According to r2SCAN with HSE06 band edges, Ru on Al's site in InAlP2 (space group P-4m2) has an E_ZPL (electron capture, initial charge +1) of 1.38 eV, a relaxation energy for electron capture in charge state +1 of 0.23 eV, a mean phonon energy E_ph for capture of an electron by the +1 charge state of 31 meV, a lower-bound Huang-Rhys factor for capture of an electron by the defect with charge +1 of 7.5, a classical barrier for electron capture by multiphonon emission at a center of charge +1 of 1.40 eV and a full width at half maximum of the emission band at 300 K for electron capture at charge +1 of 0.27 eV.
At the DD-RSH-CAM level, a Rh_Ga center in Al3GaP4 (space group P-43m) (chemically ordered alloy) shows an E_ZPL (electron capture, initial charge 0) of 1.32 eV, a relaxation energy for electron capture in charge state 0 of 0.28 eV, a mean phonon energy E_ph for capture of an electron by the 0 charge state of 37 meV, a lower-bound Huang-Rhys factor for capture of an electron by the defect with charge 0 of 7.5, a classical barrier for electron capture by multiphonon emission at a center of charge 0 of 0.97 eV and a peak photon energy emitted if electron capture by the 0 charge state is radiative of 1.04 eV.
At the r2SCAN with HSE06 band edges level, an Ar_i center in α-beryllium oxide (remark: the carriers may be the host's own; a lower state may be missing; an unsure finite-size correction; the guest may have taken a host atom's site) shows an E_ZPL (electron capture, initial charge +2) of 5.76 eV, a relaxation energy for electron capture in charge state +2 of 4.10 eV, a mean phonon energy E_ph for capture of an electron by the +2 charge state of 144 meV, a lower-bound Huang-Rhys factor for capture of an electron by the defect with charge +2 of 28.5 and a classical barrier for electron capture by multiphonon emission at a center of charge +2 of 0.17 eV.
At the HSE06 level, a Br_F center in rhombohedral aluminium fluoride shows an E_ZPL (electron capture, initial charge +1) of 7.27 eV, a relaxation energy for electron capture in charge state +1 of 1.74 eV, a mean phonon energy E_ph for capture of an electron by the +1 charge state of 62 meV, a lower-bound Huang-Rhys factor for capture of an electron by the defect with charge +1 of 28.0, a classical barrier for electron capture by multiphonon emission at a center of charge +1 of 4.38 eV and a peak photon energy emitted if electron capture by the +1 charge state is radiative of 5.53 eV.